Crystal & Symmetry & Case & Method & Result \\
\hline
MoVS3Se & Pmm2 & neutral S-on-Se antisite, 24-atom cell & r2SCAN+D3(BJ) & mean density of states in a window of roughly ±0.4 eV centred on E_F 0.491 states/eV per atom \\
Al₂CuY & C2/m & neutral Y vacancy defect (VY) (20-fold site), 36-atom cell & DFT-r2SCAN & mean density of states in a window of roughly ±0.4 eV centred on E_F 0.507 states/eV per atom \\
CdMgBa₂ & P4/mmm & - & DFT-HSE06 & mean density of states in a window of roughly ±0.4 eV centred on E_F 0.809 states/eV per atom; isotropic shear modulus μ (Hill approximation) 13.31 GPa; E_Hill 31.72 GPa; ω_max(Γ) of the simulation cell 154.8 cm⁻¹; energy relative to the composition-weighted average of BaMg and BaCd in their Pmma forms 5.686 meV/atom; Poisson's ratio (Voigt–Reuss–Hill average) 0.192 \\
NbYN₂ & Pnma & neutral N vacancy defect (VN) (next to 3 Nb and 3 Y), 32-atom cell & DFT-HSE06 & mean density of states in a window of roughly ±0.4 eV centred on E_F 0.252 states/eV per atom \\
Ag₄LaBa₃ & P4/mmm & neutral La self-interstitial (Laᵢ), 32-atom cell & DFT-HSE06 & mean density of states in a window of roughly ±0.4 eV centred on E_F 0.700 states/eV per atom \\
Ga₃B₅N₇As & R3m & - & rVV10 & mean density of states in a window of roughly ±0.4 eV centred on E_F 0.070 states/eV per atom \\
AlMoW₂ & Ama2 & - & r2SCAN+rVV10 & mean density of states in a window of roughly ±0.4 eV centred on E_F 0.374 states/eV per atom \\
PtSTe & C2/m & - & DFT-r2SCAN & mean density of states in a window of roughly ±0.4 eV centred on E_F 0.257 states/eV per atom \\
Ta₂As₃P & C2/m & - & DFT-HSE06 & mean density of states in a window of roughly ±0.4 eV centred on E_F 0.079 states/eV per atom \\
Al₅PtMg & P4/mmm & - & DFT-r2SCAN & mean density of states in a window of roughly ±0.4 eV centred on E_F 0.310 states/eV per atom \\
La2BiO2 & I4/mmm & B substituting for O, 1 in 10 & HISS & mean density of states in a window of roughly ±0.4 eV centred on E_F 0.130 states/eV per atom \\
Zr2WTi2C5 & R3m & P substituting for C (next to 3 Ti and 3 W), 1 in 20 & r2SCAN+D3(BJ) & mean density of states in a window of roughly ±0.4 eV centred on E_F 0.185 states/eV per atom \\